MgPd2As (Fm-3m) / r2SCAN / formation energy -0.49 eV/atom
orthorhombic ordered Sc0.5In0.25Ga0.25N (Cmmm) / WC (remark: doubtful: it includes the strain energy of another functional's geometry) / formation energy -1.17 eV/atom
triclinic ordered CuAl0.5Ga0.5S0.5Te1.5 (P1) / r2SCAN+D3(BJ)-ATM (remark: doubtful: it includes the strain energy of another functional's geometry) / formation energy -0.46 eV/atom
tetragonal MgLa2Al (P4/mmm) / MACE-MPA-0 (machine-learned potential) / formation energy -0.25 eV/atom
Zr4TiMoN6 (P3m1) / r2SCAN-L (remark: doubtful: it includes the strain energy of another functional's geometry) / formation energy -1.57 eV/atom
tetragonal Y2LaGaN (P4/mmm) / PET-MAD-S 1.6 (machine-learned potential) / formation energy -1.07 eV/atom
Mg4N2Se (Cmcm) / PBEsol / formation energy -0.83 eV/atom
orthorhombic TiV3C4 (Pmm2) / r2SCAN+rVV10 / formation energy -0.12 eV/atom